Calculated properties

- Li2CuS2 [No. 82]: vdW-DF2 energy relative to the P-4m2 order with 67% unlike pairs 40.03 meV/atom